Simulation summary

According to HSE06 on r2SCAN geometries, an O atom (bonded to 1 Ga and 2 Zn; to 1 In, 1 Ga and 2 Zn without the defect; 3.26 Å from the defect) at an O vacancy holding two H (charge 0; as two H on metals; the missing O was bonded to 1 In, 1 Ga and 1 Zn; nearest metals Zn at 2.1 Å, In at 2.1 Å, Zn at 2.7 Å, Ga at 3.0 Å and Ga at 3.1 Å) in a-InGaZnO4 obtained at a quenching rate of 3 K ps⁻¹ (remark: such values missed their lab check; a learned potential made the glass) has a quadrupole coupling C_Q of ¹⁷O of 4.68 MHz.

At the LC-ωPBE-D3(BJ)/SMD//B3LYP-D4 level, the rupture of the Ta–N linkage of TaO(OH)2-NHTaO(OH)2, a molecular model of the oxidised tantalum nitride surface, by the F⁻ anion in aqueous medium (3 added explicit waters, c(etchant) = 1 mol/L, via initial addition of the new group to the metal) (remark: this method missed its lab check; includes the metal's uptake of water; the metal may hold too few waters; forms with a further bridge, which can be much lower, were left out) shows a Gibbs energy of the reactant complex relative to the separated reactants (25 °C) of -74.5 kJ/mol, a Gibbs energy of the first transition state relative to the separated reactants (Ta-F forms and H transfer, 25 °C) of -62.2 kJ/mol, a Gibbs energy of the intermediate relative to the separated reactants (with the bond whole and a new group other than water on the metal, 25 °C) of -151.3 kJ/mol, a Gibbs energy of the second transition state relative to the separated reactants (Ta-N breaks, 25 °C) of -97.6 kJ/mol and a Gibbs energy of the product complex relative to the separated reactants (25 °C) of -170.3 kJ/mol.